Relaxed structures from a DFT study of these cases:
- bulk wurtzite ZnO; stress-free
- bulk rock-salt TaC; stress-free
- a shorted capacitor of wurtzite ZnO (0001) between Ta-ended TaC(111) electrodes; 8 cation planes thick, rock-salt TaC strained to fit the film, single domain

They can include metastable forms, forms that only their symmetry keeps from distorting, and reference structures, such as a clean host or a free molecule. Many lattices were held, and may come from another functional. Learned potentials proposed many of the starting structures, and made any amorphous part.

A periodic stack of film and electrode (3 C, 8 O, 4 Ta and 8 Zn atoms), relaxed in r2SCAN+rVV10 with its third lattice vector free:
23
Lattice="3.2273 0 0 -1.6136 2.7949 0 0.0334 -1.8044 30.9932" pbc="T T T"
O -0.016 -0.023 1.927
Zn 1.596 0.908 2.611
O 1.595 0.915 4.559
Zn -0.018 -0.016 5.219
O -0.016 -0.01 7.176
Zn 1.597 0.921 7.825
O 1.606 0.935 9.786
Zn -0.008 0.002 10.429
O 0.01 0.026 12.391
Zn 1.624 0.958 13.031
O 1.63 0.967 14.991
Zn 0.017 0.038 15.741
Zn 1.677 -0.904 17.676
O 1.661 -0.894 19.673
Ta 0.055 0.045 20.858
C 1.658 0.975 21.996
Ta 1.66 -0.889 23.23
C 0.047 0.042 24.546
Ta 1.651 0.972 25.843
C 1.653 -0.893 27.101
Ta 0.038 0.04 28.269
O 0.037 0.039 30.332
Zn 1.651 0.97 30.982
